Calculated properties

Formula, Space group, Method, Result
Ta2Nb3W2, C2/m, r2SCAN, interband ε2 (3 eV) 20; interband ε2 (5 eV) 22
BaMg2Ag4Zn, #166, r2SCAN, interband ε2 (3 eV) 5.1; interband ε2 (5 eV) 2.9
HfCoIn5, #123, r2SCAN, interband ε2 (3 eV) 18; interband ε2 (5 eV) 10
CrHfN2, #141, r2SCAN, interband ε2 (0.5 eV) 2.8; interband ε2 (0.75 eV) 21; interband ε2 (1 eV) 13; interband ε2 (1.25 eV) 8.2; interband ε2 (1.5 eV) 4.9; interband ε2 (2 eV) 2.9
Ta2RhGa3, #194, r2SCAN, interband ε2 (0.5 eV) 46; interband ε2 (0.75 eV) 37; interband ε2 (1 eV) 33; interband ε2 (1.25 eV) 34; interband ε2 (1.5 eV) 27; interband ε2 (2 eV) 18
LaSiF, #63, r2SCAN, interband ε2 (3 eV) 8.8; interband ε2 (5 eV) 6.4
NiPt2Cu, #123, r2SCAN, interband ε2 (0.5 eV) 78; interband ε2 (0.75 eV) 60; interband ε2 (1 eV) 51; interband ε2 (1.25 eV) 32; interband ε2 (1.5 eV) 26; interband ε2 (2 eV) 21
Ta3PtN, #63, r2SCAN, interband ε2 (3 eV) 17; interband ε2 (5 eV) 11